Calculated properties

With PET-MAD-S 1.6 (machine-learned potential), we obtain for Y3RuAl3Sn2 (P-62m, hexagonal) a volume of 22 Å³/atom.

Calculations on Cs2ReFBr5 (100) (I4mm, tetragonal) (14.9 Å thick) with HSE (remark: not the ground state) yield a surface energy of 0.1 J/m2.

With DFT-LDA, we obtain for FeGa2Al6 (10-10) (P-62m, hexagonal) (12.1 Å thick) a work function of 4.2 eV.

With GGA-PBEsol, we obtain for BaAgGa3 (100) (I4mm, tetragonal) (4.5 Å thick) a computed band gap of 0.0 eV.

With PET-OMat-S (machine-learned potential), we obtain for neutral Y_Ba in BaYAgSSe2 (Cmcm, orthorhombic) (36-atom cell, chemical potentials of the pure elements) a defect formation energy of 1.7 eV.

With PET-OMat-S (machine-learned potential), we obtain for Sr4Ni8GaSiGe2 (Pm, monoclinic) a transverse speed of sound in a polycrystal of 2.110 km/s and an elastic Debye temperature of 262.4 K.

Experiment gives MnGaGe (Cu2Sb type, P4/nmm) a saturation moment per atom of 0.553 μB. With DFT-LDA, we obtain for MnGaGe (I4/mmm) a net moment of 0.8 μB/atom.

With GGA-PBEsol, we obtain for CsMnInCl6 (11-20) (P312, trigonal) (13.1 Å thick) an ionization energy of 5.9 eV.

With r²SCAN, we obtain for PbSn2SSe2 (110) (I4/mmm, tetragonal) (8.9 Å thick) (remark: doubtful: it includes the strain energy of another functional's geometry) a surface energy of 0.3 J/m2.

Calculations on Ga_Si (site 7 of 8) in Si8Ge5Sn3 (Cm, monoclinic) (on 1 of 16 sublattice sites) with MS1 yield a density of states within about 0.4 eV of the Fermi level of 0.085 states/eV per atom.

With mBEEF, we obtain for Ta_Y in Y2Al3Si2 (C2/m, monoclinic) (on 1 of 8 sublattice sites) a density of states within about 0.4 eV of the Fermi level of 0.274 states/eV per atom.

Calculations on CoFe (110) (Pm-3m, cubic) (9.9 Å thick) with r²SCAN yield a density of states within about 0.2 eV of the Fermi level of 0.412 states/eV per atom, a spin polarisation near the Fermi level of -35.93 %, a largest spin moment on one atom of 3.126 μB and an orbital moment of the most magnetic element of 0.055 μB.